monoclinic hafnia (space group P2<sub>1</sub>/c, #14), strontium-sulfur pair (Sr<sub>Hf</sub>–S<sub>O</sub>), charge +2, at a 3-fold site of O, C1 symmetry by PBEsol at r2SCAN's lattice => ⟨d(S–O)⟩ over 2 O neighbors of the defect S 1.679 angstrom
single O atom inserted into amorphous W<sub>4</sub>N, mean over cells, no tunneling by PBEsol + harmonic transition-state theory on rescaled r2SCAN geometries and vibrations (remark: not checked against measurements; a site's energy may be too low, if the glass itself settled; a most stable site has a host atom moved to another place, and a lower one may have been missed; the glass itself settled at a site, which makes this unsure; a cell of the glass isn't fully settled; the settled glass's own saddles weren't calculated, which makes the barrier unsure; the search's rougher settings may have chosen the wrong site or path; for H in metallic glasses such barriers are mostly above the measured ones; a learned potential made the glass; may be off by several orders of magnitude) => diffusion coefficient at 25 °C as log₁₀(D/(m²/s)) -43.5, diffusion coefficient at 100 °C as log₁₀(D/(m²/s)) -36.1, diffusion coefficient at 400 °C as log₁₀(D/(m²/s)) -22.9
solid Y(C17H29)2(BH4) (C17H29 has SMILES CC(C)(C)c1cc(C(C)(C)C)[c-](C(C)(C)C)c1), molecular crystal, space group C2/c, 2 formula units per primitive cell, hypothetical packing copied from the Tm analogue by rev-vdW-DF2 => mean distance between bonded yttrium and carbon atoms 2.681 angstrom, mean distance between bonded yttrium and boron atoms 2.660 angstrom, shortest nonbonded H...H distance between molecules 2.03 angstrom, shortest B···H contact between neighbouring molecules 2.81 angstrom, shortest C···H contact between neighbouring molecules 2.97 angstrom
orthorhombic titanium monosilicide (TiSi) (space group Pnma, #62), copper diffusion via vacancies, on Ti's site, paired with a vacancy of Ti, axes b < c < a by r²SCAN => Bader charge on Cu in the most stable configuration 0.08 e, Cu magnetic moment in the lowest-energy configuration 0 μ_B, defect-induced volume change upon relaxation, lowest-energy state -3.1 Å³, shortest Cu-Si distance in the lowest-energy state 2.43 angstrom, shortest Cu-Ti distance in the lowest-energy state 3.13 angstrom
amorphous SiO<sub>2</sub> surface with 4.1 OH groups per nm², band of the antisymmetric deformation of CH3 bonded to N (mixed with the antisymmetric deformation of CH3 bonded to C; scissor of CH2 bonded to C and N; 4 modes per cell) at the reacting site before the step (O)2Hf(NEtMe)2* + H2O → (O)2Hf(NEtMe)(OH)* + HNEtMe (earlier: Hf(NEtMe)4 binds at O-H and loses NEtMe as HNEtMe, then the grafted group loses NEtMe as HNEtMe to another O-H), 1.5 nm² cell by GGA-PBEsol (remark: not checked against measurements; one small patch, and a learned potential made the glass) => out-of-plane IR intensity per cell 7.1 km/mol
rhodium deposition on rhodium (211) via thermal ALD half-cycles of Rh(acac)(1,5-cod) and H<sub>2</sub>, doses: 10 Pa for 2 s then 100 Pa for 10 s, with 5 s purges, acac: acetylacetonate, cod: 1,5-cyclooctadiene by a mean-field microkinetic model on rev-vdW-DF2 (worse than guessing on published processes) (remark: this model missed its lab check; every site acts as a step edge in the model; the precursor already loosens a ligand as it lands; the model has no sink for the precursor's carbon, so any that stays limits growth; rests on which adsorbates are assumed to crowd each other; the precursor may go on decomposing, so the real window may end far lower; the film may be impure) => bottom of the ALD process temperature window, scan of 50–400 °C 300 °C
the reaction MoOCl3* → MoOCl2* + Cl* on Mo(110) precovered with 10.7 NH per nm², 1.12 nm² cell by RPBE//rev-vdW-DF2 (remark: the layer rearranges into a higher form than its reference, and a lower one may exist) => transition-state energy referenced to the vapour-phase reactant -0.19 eV, ΔΔE_TS (covered − clean, each vs. gas phase) 2.82 eV
reaction Ni(tmeda)(CH3)Cl* + H* → Ni(tmeda)Cl* + CH4* on Al-terminated Ni2Al3(10-11), tmeda: tetramethylethylenediamine by harmonic transition-state theory on RPBE//rev-vdW-DF2 (remark: a bond is so stretched that an adsorbate may be little more than its pieces; the barrier may be far too high, as the path may not begin at the reactant's lowest pose; only an estimate, as no saddle converged; further bonds break past the saddle) => base-10 logarithm of the per-site forward rate constant in s⁻¹ at 200 °C and unit coverages -10.7, base-10 logarithm of the per-site forward rate constant in s⁻¹ at 300 °C and unit coverages -6.4, base-10 logarithm of the per-site forward rate constant in s⁻¹ at 400 °C and unit coverages -3.3
reaction Ni(EtCp)2* → Ni(cyclo[C(CHCH3)CHCHCHCH])(EtCp)* + H* on Al/Ni-terminated NiAl(110) by harmonic transition-state theory on rev-vdW-DF2 (remark: this method missed its lab check on barriers; an adsorbate's ring lies on the surface, and has nearly left its metal) => lg(k<sub>rev</sub>/s⁻¹) at 300 °C, site-normalised, unit coverages 3.1
amorphous In-Ga-Zn oxide (In:Ga:Zn = 5:1:6), In atom (bonded to 5 O at 2.11 to 2.19 Å), defect-free, quenched sample 5 by LAK on r2SCAN geometries (remark: such values missed their lab check, which had only other elements; a learned potential made the glass) => ¹¹⁵In NQCC (C_Q) 182 MHz
amorphous Ga-Zn oxide (Ga:Zn = 1:5), O atom (bonded to 4 Zn; 3.30 Å from the defect) at an O vacancy (charge 0; the missing O was bonded to 1 Ga and 2 Zn; nearest metals Zn at 1.6 Å, Zn at 1.6 Å, Ga at 2.4 Å, Zn at 2.7 Å and Zn at 2.8 Å) by HSE06 on r2SCAN geometries (remark: such values missed their lab check; a learned potential made the glass) => ¹⁷O NMR quadrupolar coupling parameter C_Q 2.50 MHz
Si(100)-(2×1), with one F on each dimer atom, Ti atom (bonded to 4 N, and to F of the surface) of intact adsorbed Ti(NMe2)4, coverage 0.85 per nm² by HSE06 ΔSCF on r2SCAN+rVV10 geometries (remark: not checked against measurements; partly dissociated, with a bond stretched by over 18%; at best metastable, as a reacted form is lower; less sure for a transition metal in a compound) => core-level Ti 2p3/2 binding-energy shift (relative to Ti bonded to 4 N in gaseous Ti(NMe2)4) 1.33 eV
rutile (titanium dioxide), hydrogen-aluminum pair (H<sub>i</sub>–Al<sub>Ti</sub>), charge -1, spin 1/2, about C1 symmetry, nucleus: O with 3 Ti at 1.87 to 2.03 Å, 2.03 Å from the atom with the most spin, the lower in isotropic coupling's size of 2 such by PBEsol on HSE06 geometries (remark: the sign means little, as η is near 1) => quadrupolar coupling constant χ of oxygen-17 1.01 MHz
gaseous AlMe3(NMe3), name: trimethyl(trimethylamine)aluminium by G0W0@ωB97X-D3(BJ)//ωB97X-D3(BJ) (remark: not checked against measurements) => electron binding energy of occupied level 2, numbered downward from the highest with degenerate levels taken together 10.6 eV, electron binding energy of occupied level 3, numbered downward from the highest with degenerate levels taken together 12.7 eV, electron binding energy of occupied level 4, numbered downward from the highest with degenerate levels taken together 13.1 eV, electron binding energy of occupied level 5, numbered downward from the highest with degenerate levels taken together 13.9 eV, electron binding energy of occupied level 6, numbered downward from the highest with degenerate levels taken together 14.2 eV, electron binding energy of occupied level 7, numbered downward from the highest with degenerate levels taken together 15.1 eV
amorphous In-Ga-Zn-O (In:Ga:Zn = 2:3:1), O atom (bonded to 3 Ga; to 3 Ga and 1 Zn without the defect; 2.21 Å from the defect) at an O vacancy (charge +2; the missing O was bonded to 3 In and 1 Ga; nearest metals In at 2.4 Å, In at 2.4 Å, In at 2.5 Å, Ga at 2.6 Å and Ga at 2.6 Å) by r²SCAN (remark: such values missed their lab check; a learned potential made the glass; includes a lasting rearrangement of the glass) => ¹⁷O NMR quadrupolar coupling parameter C_Q 5.35 MHz, asymmetry parameter η of the electric field gradient tensor 0.78
Si-O bond breaking by H<sub>3</sub>PO<sub>4</sub>(aq) in SiO<sub>2</sub> modeled as a Si(OH)<sub>3</sub>-OSi(OH)<sub>3</sub> cluster, no further explicit waters, etchant at 1 mol/L, associative path by LC-ωPBE-D3(BJ)/SMD//B3LYP-D4 (remark: this method missed its lab check) => effective activation Gibbs energy at 25 °C (maximum rise above the lowest preceding minimum, reactants included) 77.7 kJ mol⁻¹, lg(k/s⁻¹) per bond from Eyring theory at 25 °C and c(etchant) = 1 mol/L -0.8
rhombohedral perovskite LAO, hydrogen-strontium pair (H<sub>i</sub>–Sr<sub>La</sub>), charge 0, atom: Al with 6 O at 1.81 to 2.06 Å, 2.0 Å from the defect by PBEsol ΔSCF on r2SCAN geometries (remark: such values missed their lab check, which had only other elements) => Al 2p core-level binding energy shift from the defect-free crystal 0.22 eV
gas-phase protonolysis Sc(N(CH<sub>3</sub>)<sub>2</sub>)3 + N<sub>2</sub>H<sub>4</sub> → Sc(N(CH<sub>3</sub>)<sub>2</sub>)2(NH<sub>2</sub>NH) + HN(CH<sub>3</sub>)<sub>2</sub> by ωB97M-V//ωB97X-D3(BJ) (remark: this method missed its lab check on transition metals' reaction enthalpies) => ΔH of reaction at 298 K -52.2 kJ mol⁻¹, Δ<sub>r</sub>G(100 °C, 1 bar) -59.2 kJ mol⁻¹, Δ<sub>r</sub>G(200 °C, 1 bar) -61.3 kJ mol⁻¹, Δ<sub>r</sub>G(300 °C, 1 bar) -63.6 kJ mol⁻¹, Δ<sub>r</sub>G(400 °C, 1 bar) -65.9 kJ mol⁻¹
amorphous In-Ga-Zn oxide (In:Ga:Zn = 10:1:1), O atom (of those within 4 Å) whose 1s level changes most at an O vacancy holding one H (charge -1; with two electrons trapped on metals) by HSE06 ΔSCF on r2SCAN geometries (remark: not checked against measurements; a learned potential made the glass; most sites may ionize in a larger cell; some sites aren't minima in HSE06; some sites include a lasting rearrangement of the glass; most sites are probably less stable than at charge +1) => O 1s binding energy shift scatter (1σ, 23 sites) 0.37 eV
bare Cu(111) slab, Sn atom (bonded to 4 F) of intact adsorbed SnF4, coverage 1.14 per nm² by PBEsol ΔSCF on r2SCAN+rVV10 geometries (remark: not checked against measurements; partly dissociated, with a bond stretched by over 18%) => work-function-corrected Sn 3d5/2 binding energy shift vs. Sn with 4 bonded F neighbours in SnF<sub>4</sub> vapour (Φ of the adsorbate-free surface added) -4.49 eV
*NH<sub>3</sub> + *I → *NH<sub>2</sub> + *HI on ZrAl<sub>3</sub>(110) (D0₂₃, Al-terminated) by rev-vdW-DF2 (remark: not checked against measurements) => reaction energy for separately adsorbed reactants and products 1.00 eV
wurtzite AlN (space group P63mc), S on N's site next to a vacancy of Al, net spin 2 μB at charge 0 and 1 μB at charge -1, in a metastable form at charge -1 by HISS (remark: from an extrapolated curve; such barriers missed their lab check, and real ones can be far lower) => classical hole capture barrier at charge -1 from the configuration coordinate diagram 0.93 eV
CuAu-I ordered InGaAs2 (space group P-4m2), S on As's site next to a vacancy of Ga, In and Ga in alternate (001) planes (the real alloy is mostly random), charge -2, Cs symmetry, local vibrational mode: the 2nd highest of 2 by r²SCAN => harmonic vibrational frequency 285 1/cm, harmonic vibrational frequency (64-site supercell, single k-point) 288 1/cm, ω<sub>harm</sub> (³²S → ³⁴S at the defect S atom) 278 1/cm
bond scission SiH<sub>2</sub>I<sub>2</sub>* → SiHI<sub>2</sub>* + H* on Ru/Si-terminated CsCl-structure RuSi(110) bearing 6.2 coadsorbed CO per nm², 0.97 nm² cell by rev-vdW-DF2 (remark: this method missed its lab check on clean surfaces' barriers; the clean surface's value is doubtful) => ΔΔE_TS (covered − clean, each vs. gas phase) 1.11 eV